DFT results

Calculations on the initial uptake of pentakis(dimethylamido)tantalum with no inhibitor on TiN(111) having a complete layer of O at the next N positions with H on one O in three, as against amorphous SiO2 with 4.1 OH/nm² (precursor supplied at 10 Pa) with transition-state theory on r²SCAN+rVV10 (no better than guessing on published processes) (remark: this method missed its lab check on sticking probabilities; first steps on ideal surfaces, not a film's selectivity; one patch of a glass that a learned potential made; the slab has a lower form; this approach missed its lab check on selectivity; uptake on oxidised TiN is rough) yield a log10 of the uptake rate on oxidised TiN over that on SiO2 at 150 °C of -15.1, a log10 of the uptake rate on oxidised TiN over that on SiO2 at 250 °C of -14.1 and a log10 of the uptake rate on oxidised TiN over that on SiO2 at 350 °C of -13.4.